Fe6LiGe4 (R-3m, #166), +0.75% biaxial strain in the (0001) plane / GGA-PBEsol / net magnetization: 0.85 μB/atom
BeCo2O3 (Imm2), -1% biaxial strain in the (001) plane / GGA-PBE / net magnetization: 0.00 μB/atom
MnSnO3 (R-3), on the lattice of MnGeO3 / PBE+U / net magnetization: 0.00 μB/atom
Mn2MgSe3 (Cmcm, #63), +1.5% biaxial strain in the (001) plane / GGA-PBE / net magnetization: 0.00 μB/atom